hexagonal VSi2 (P6222), V randomly substituted for Si, Si-site fraction 5%, overall site fraction 3.2/100 | PBEsol | density: 4.84 g/cm³ | volumetric strain with respect to the ideal crystal with an equal number of sites (error bar of at least 0.5 percentage points): 0.3 %
gas-phase reaction SnCl3Br → SnCl3 + Br | a collision-limit estimate on ωB97M(2)//PBE0-D3(BJ) (remark: not checked against measurements) | upper bound on log10(k∞/s⁻¹) at 200 °C: -16.2 | upper bound on log10(k∞/s⁻¹) at 300 °C: -10.4 | upper bound on log10(k∞/s⁻¹) at 400 °C: -6.4
Mo adatom on free-standing 1L 1H-MoS2 with one top-face S atom exchanged for O | HSE06+rVV10 on r2SCAN+rVV10 geometries (remark: the same calculation in r2SCAN+rVV10 missed its lab check) | binding energy at the global-minimum site with respect to the free atom, positive if bound: 2.59 eV | ETS − E_free atom for penetration through the sheet: 0.40 eV | ΔE_min (ref. adatom on pristine sheet): -1.38 eV | ΔETS for passing through the sheet (ref. adatom on pristine sheet): 1.61 eV
dried amorphous SiO2 surface with strained, exposed Si and a free OH density of 1.4 nm⁻², Hf atom (in C11H13Hf; bonded to 11 C, and to O of the surface) of reacted HfCp2Me2 (split into C11H13Hf (on O) and CH3 (on Si)), θ = 0.69 nm⁻² | PBEsol ΔSCF on r2SCAN+rVV10 geometries (remark: its lab check passed, but had no case like this; one small patch, and a learned potential made the glass; the surface is metastable, as it has a lower form; its calibration, in a metal, may not carry over; other products may be lower; less sure for a transition metal in a compound) | binding energy Eb of the hafnium 4f7/2 level with respect to the vacuum level of the surface without adsorbates (calibrated to one measured line): 21.14 eV
gas-phase reaction Zr(OMe)4 + NH3 → Zr(NH2)(OMe)3 + MeOH | PBE0-D3(BJ) | imaginary frequency of the transition state (absolute value): 644 cm-1 | transition-state N-H bond length (bond being broken): 1.387 Å | transition-state Zr-O bond length (bond being broken): 2.258 Å | O-H distance of the forming bond at the TS: 1.124 Å | Zr-N distance of the forming bond at the TS: 2.256 Å
the sublimation CdI2(s) → CdI2(g), layered structure, space group P-3m1, 1 formula unit per primitive cell | r2SCAN+rVV10//rev-vdW-DF2 (remark: the same calculation in rev-vdW-DF2 missed its lab check on differences between like compounds) | sublimation energy at 0 K without ZPE: 154.1 kJ/mol | solid-to-gas enthalpy change at 298 K: 150.6 kJ/mol
beta-Si3N4, arsenic dopant on a nitrogen site, charge +1, spin 1/2, on the N site with 3 Si at a mean 1.73 Å, about C3h symmetry, nucleus: N with 3 Si at 1.71 to 1.74 Å, 3.01 Å from the atom with the most spin, mean of 6 alike | HSE06 (remark: this charge is never the stable one) | atomic p spin population ρp (PAW sphere): 0.008 electrons
gaseous CuI, p = 10 Pa, p(N2) = 100 Pa | ωB97M-V//PBE0-D3(BJ) (remark: not checked against measurements; unsure, as CCSD(T) disagrees) | base-10 logarithm of the equilibrium fraction of formula units that are monomeric at 100 °C: -15.4 | base-10 logarithm of the equilibrium fraction of formula units that are monomeric at 200 °C: -10.5 | base-10 logarithm of the equilibrium fraction of formula units that are monomeric at 300 °C: -7.3 | base-10 logarithm of the equilibrium fraction of formula units that are monomeric at 400 °C: -5.0
single gas-phase pair of neutral Ar and Pd atoms, lowest electronic state found, head-on collision, vs. center-of-mass energy | scalar-relativistic Hartree-Fock (remark: not checked against measurements) | closest-approach distance at 1 eV: 2.199 Å | closest-approach distance at 3 eV: 1.898 Å | closest-approach distance at 10 eV: 1.600 Å | closest-approach distance at 30 eV: 1.330 Å | closest-approach distance at 100 eV: 1.036 Å | closest-approach distance at 300 eV: 0.806 Å
Al(CH3)F on Al-terminated RuAl(100) | optB88-vdW//rev-vdW-DF2 (remark: the same calculation in rev-vdW-DF2 missed its lab check) | formation energy (reference phases: Al(s), CH4(g), HF(g), H2(g)): -1.86 eV
amorphous In-Ga-Zn oxide (In:Ga:Zn = 2:1:2), O atom (bonded to 3 In and 1 Zn; 3.81 Å from the defect) at an O vacancy (charge 0; the missing O was bonded to 3 In and 1 Ga; nearest metals Ga at 1.6 Å, In at 1.9 Å, In at 2.4 Å, In at 2.4 Å and Ga at 3.5 Å) | LAK on r2SCAN geometries (remark: such values missed their lab check; a learned potential made the glass) | ¹⁷O quadrupole coupling C_Q (eQV_zz/h): -1.57 MHz
charge-compensated Lu-doped tetragonal ZrO2 (P42/nmc) with Lu on 6.25% of cation sites and vacancies on 1.56% of O sites, polar-phase (001) in-plane lattice, ε∥ = -2%, this phase in its lowest-energy epitaxial orientation, single quasirandom Zr30Lu2O63 supercell | r2SCAN+rVV10 (remark: not checked against measurements) | smallest pseudocubic lattice constant: 4.970 Å | intermediate pseudocubic lattice parameter: 5.131 Å | longest cell edge in the pseudocubic setting: 5.169 Å
asymmetric 40° grain boundary (8 -5 2)/(1 -3 1) in L10 TiAl | r²SCAN (remark: without spin, though a magnetic state lies lower; its electronic or magnetic state is unsure) | area-normalized excess volume: 0.32 Å | shortest Al-Al contact: 2.50 Å | shortest Al-Ti contact: 2.62 Å | shortest Ti-Ti contact: 2.66 Å
amorphous Al2O3 with 7.2 OH per 100 Å² of surface, reaction [C4H9O3P]H* + MoOCl4 → [C4H9O3P]MoOCl3* + HCl at a full inhibitor layer of butylphosphonic acid (bound by BuPO3H2 + OH* → PC4H10O3* + H2O; 5.4 per nm²), less one molecule per cell,, 1.11 nm² supercell | r2SCAN+rVV10 (remark: one patch of a glass that a learned potential made; the reference layer relaxed to a lower form; the slab has a lower form) | Bader partial charge on the reacting O atom in the transition-state structure: -1.31 e | Bader partial charge on the reacting H atom in the transition-state structure: 0.52 e | Bader partial charge on the reacting Mo atom in the transition-state structure: 2.49 e | Bader partial charge on the reacting Cl atom in the transition-state structure: -0.56 e
intermediate complex in the ligand exchange BF3 + BCl3 → BClF2 + BCl2F in the gas phase, spin multiplicity 1, containing both the breaking and the forming bonds | ωB97X-D3(BJ) | B-F bond distance (bond that forms during the reaction): 1.58 Å | Mayer bond order of the new B–F bond made by the reaction: 0.63
gas-phase reaction Mo(cyclo[CH2CHCHCHCHCHCH])(CO)2 + C6H5OH → MoH(cyclo[CH2CHCHCHCHCHCH])(OC6H5)(CO)2, second reactant: a molecular model of a phenolic hydroxyl; surface modeled: an oxidised carbon mask, or a resist | ωB97M-V//ωB97X-D3(BJ) | transmission coefficient κ (Eckart tunneling, highest TS, 100 °C): 1.2 | transmission coefficient κ (Eckart tunneling, highest TS, 200 °C): 1.1 | transmission coefficient κ (Eckart tunneling, highest TS, 300 °C): 1.1 | transmission coefficient κ (Eckart tunneling, highest TS, 400 °C): 1